Q: What does DD-RSH-CAM give for Ge(C) in zinc-blende carborundum?
A: The dNN(Ge–Si) at q = +2 is 2.20 Å, the off-centre displacement of the Ge atom at charge +2 is 0.04 Å, the dNN(Ge–Si) at q = +1 is 2.18 Å and the off-centre displacement of the Ge atom at charge +1 is 0.05 Å.